Formula & Space group & Functional & Heat of formation [eV atom⁻¹] \\
\hline
V4GeSn3 & Cm & MACE-MPA-0 (machine-learned potential) & 0.23 \\